Cc Ga2S3(010) on R-3m CuInO2(11-20) / r2SCAN+rVV10 / work per unit area to separate the interface into two free surfaces: 0.72 J/m² / interfacial dipole energy: 1.85 eV